[GGA-PBEsol] ZrOS (P213): mean electron mass = 0.92 m_e
[GGA-PBE] monoclinic magnesium aluminum nitride (Mg3Al2N4) (C2/c), ε_[100] = +2.4%, uniaxial: mean electron mass = 0.26 m_e